## cubic SrTiO3 (space group Pm-3m), Fe on Sr's site
r²SCAN with HSE06 band edges results
remark: The perfect crystal gains by a distortion that a defect or a carrier set off in another calculation, so it is probably unstable at 0 K, and these numbers are for the undistorted form
transition level above valence band (+2/+1): 1.33 eV
transition level below conduction band (+2/+1): 2.01 eV
transition level above valence band (+1/0): 2.38 eV
transition level below conduction band (+1/0): 0.96 eV
transition level below conduction band (0/-1): 0.13 eV
observed: SrTiO3 (phase not stated): defect level above the valence band 0.6 eV (for Fe, 973 K, acceptor, approximate)

## amorphous O-Zr-Al (18.2 at.% Zr and 18.2 at.% Al, balance O), interstitial Co atom (Coᵢ), mean of the individual site values
HSE06 hybrid DFT results
remark: this method failed its lab check; a learned potential made the glass; the carrier often lies away from the defect
transition level above valence band (+4/+3): 0.67 eV
transition level below conduction band (+4/+3): 4.60 eV
transition level above valence band (+4/+2): 0.88 eV
transition level below conduction band (+4/+2): 4.39 eV

## RuMo2Se4 (space group P-1), interstitial H
HSE06 hybrid DFT results
transition level above valence band (+1/0): 0.73 eV
transition level below conduction band (+1/0): 0.19 eV

## orthorhombic ordered Ba₀.₇₅Sr₀.₂₅O (space group #65), interstitial Ba (Baᵢ)
r²SCAN with HSE06 band edges results
remark: further charges may be stable
transition level above valence band (+2/+1): 3.39 eV
transition level below conduction band (+2/+1): 0.01 eV

## orthorhombic Pd₃Rb₂Se₄ (space group #70), As atom occupying a Se lattice site (As_Se)
DD-RSH-CAM results
transition level above valence band (0/-1): 0.85 eV
transition level below conduction band (0/-1): 1.21 eV

## monoclinic AlCdCuTe₃ (space group #8), vanadium atom occupying a Cu lattice site
DD-RSH-CAM results
transition level above valence band (+1/0): 1.84 eV
transition level below conduction band (+1/0): 0.05 eV

## rhombohedral BiTlS₂ (space group #166), interstitial Bi (Biᵢ)
HSE06 hybrid DFT results
transition level above valence band (+3/+1): 0.26 eV
transition level below conduction band (+3/+1): 0.57 eV

## Mg3ZnO4 (space group P4/mmm), Gd on Zn's site
r²SCAN with HSE06 band edges results
remark: 4f levels left out
transition level above valence band (+1/0): 4.49 eV
transition level below conduction band (+1/0): 0.03 eV